r2SCAN+rVV10 run on ilmenite-type NdScO3, stress-free, space group R-3 (remark: not checked against measurements; the ilmenite-type cell's phonons weren't tested) finished: shortest lattice parameter = 5.641 Å, intermediate lattice parameter = 5.641 Å, maximum cell edge length, max(a, b, c) = 15.047 Å, formula-unit volume = 69.10 Å³, maximum atomic displacement from ideal positions = 0.10 Å
r2SCAN+rVV10 run on ilmenite LaYO3, space group R-3, zero stress (remark: not checked against measurements; the ilmenite-type cell's phonons weren't tested) finished: shortest lattice parameter = 5.979 Å, intermediate lattice parameter = 5.979 Å, maximum cell edge length, max(a, b, c) = 15.400 Å, formula-unit volume = 79.46 Å³, maximum atomic displacement from ideal positions = 0.17 Å